Simulation summary

HfZrSi2O8 (Immm) / DFT (r2SCAN) / D_calc 6.163 g cm⁻³ / mean NN distance 1.846 Å / lattice constant a 5.918 Å / b-axis lattice constant 6.331 Å / cell length c 6.528 Å / average of the 6 shortest interatomic distances from the Zr site 2.071 Å
Al2PAs (R3m), (0001) biaxial strain, ε = -1.2% / DFT (PBE) (remark: without LO-TO splitting) / highest phonon wavenumber at q = 0 (without LO–TO splitting) 417 1/cm